First-principles data

A Zn substitutional on Fe in rhombohedral Co3FeNi3Pt (No. 166) (1 of 4 replaced) was studied in r²SCAN, where its substitution energy equals 0.16 eV.
trigonal HfN3Y2 (No. 164) was studied in GGA-PBEsol, where its C33 equals 396.5 GPa, its C44 equals 161.3 GPa, its Poisson's ratio (Voigt–Reuss–Hill average) equals 0.206, its longitudinal acoustic velocity (polycrystalline average) equals 6.968 km/s, its speed of sound (shear waves, polycrystal) equals 4.239 km/s and its elastic-constant Debye temperature T_D equals 590.8 K.
Ni substituting for Pd in HfPdSi (Pnma) (25% Ni) was studied in GGA-PBEsol, where its computed ε(lowest unoccupied) − ε(highest occupied) equals 0.000 eV.
A Br substitutional on Se (next to 3 Mg and 1 Zn) in trigonal Cd2MgSe4Zn (No. 156) (1 of 16 replaced) was studied in GGA-PBEsol, where its computed largest energy gap near the Fermi level equals 0.701 eV and its computed ε(lowest unoccupied) − ε(highest occupied) equals 0.000 eV.
Te substituting for B in zinc-blende BP (F-43m) (1 in 27) was studied in HISS, where its computed ε(lowest unoccupied) − ε(highest occupied) equals 0.000 eV.
monoclinic AsIn7N3P3 (No. 8) was studied in r²SCAN, where its length of lattice vector a equals 12.99 Å, its length of lattice vector b equals 3.913 Å, its c-axis lattice parameter equals 11.70 Å and its β (conventional cell) equals 94.92 deg.
orthorhombic CoPTe (No. 31) was studied in r²SCAN, where its length of lattice vector a equals 3.649 Å, its length of lattice vector b equals 4.802 Å and its c-axis lattice parameter equals 5.838 Å.
Within rev-vdW-DF2, a neutral Ge vacancy defect (site 2 of 2) in rhombohedral GePt2SiTi2 (No. 160) (48-atom cell, chemical potentials of the pure elements) (remark: doubtful: it includes the strain energy of another functional's geometry) is found to have an E_form of 3.86 eV.
SrCaHf2Sb4 (P2/m) was studied in r²SCAN, where its near-Fermi-level density of states (DOS, window half-width ≈ 0.4 eV) equals 0.190 states/eV per atom and its CaHfSb2–SrHfSb2 mixing energy (R-3m endmembers as reference) equals 5.941 meV atom⁻¹.
Within HSE, hexagonal AlGaZn2Zr2 (No. 187) (remark: doubtful: it includes the strain energy of another functional's geometry) is found to have a formation energy of -0.52 eV atom⁻¹.
Within rVV10, a neutral La vacancy defect (next to 8 Ge and 8 Pd) in tetragonal AsGe3La2Pd4 (No. 99) (30-atom cell, chemical potentials of the pure elements) (remark: doubtful: it includes the strain energy of another functional's geometry) is found to have an E_form of 3.99 eV.
Within HSE, a (010) slab of monoclinic Mn2S4Ti (No. 8) (6.4 Å thin film) (remark: doubtful) is found to have an IP of 5.36 eV.
tetragonal Ga2Ni2Sr (No. 129) was studied in GGA-PBEsol (remark: without LO-TO splitting), where its highest Γ-point phonon frequency equals 232 cm-1.
A neutral Pd vacancy (12-fold site) in Pd6Cu2Ge (P-62m) (27-atom cell, from the pure elements) was studied in GGA-PBEsol, where its E_form equals 1.46 eV.
Within HISS, monoclinic CoMnS3 (No. 11) is found to have a computed band gap E_g of 0.00 eV.
Cu4O3 (I41/amd) was studied in PBEsol+DMFT, where its largest long-lived d-shell local moment in the paramagnetic state equals 0.836 μB and its maximum equal-time d-shell moment equals 0.943 μB.